We ran GGA-PBEsol on a (100)-oriented surface of CeAgCuGe₂ [I4̄m2] (4.2 Å thin film) and found that its theoretical bandgap energy is 0.0 eV.

We ran rev-vdW-DF2 on a 2D sheet of GeBiSbTe₄ [R3m] (2 layers thick) (remark: doubtful) and found that its valence band maximum below the vacuum level is 4.9 eV.

When TiNbRu₂ [P4/mmm] is calculated with PET-OMat-S (machine-learned potential), the average volume per atom is 15 A^3/atom.

When a (0001)-oriented surface of beta-Si₃N₄ (7.3 Å thin film) is calculated with RPBE, the valence band maximum below the vacuum level is 5.6 eV.

We ran r2SCAN+rVV10 on HfTi₂N₃ [P3̄m1] and found that its near-Fermi-level density of states (DOS, window half-width ≈ 0.4 eV) is 0.359 states/eV per atom.

We ran LDA on YOI [P4/nmm] and found that its average volume per atom is 22 A^3/atom.

When a neutral Zr monovacancy in B1 ZrN (nitrogen-rich, 54 atoms/cell) is calculated with LDA (remark: doubtful: it includes the strain energy of another functional's geometry), the E_form is -0.5 eV.

When ordered W₀.₅Mo₀.₅Si₂ [Cmmm] is calculated with PET-OMat-S (machine-learned potential), the ΔEf is -0.4 eV/atom.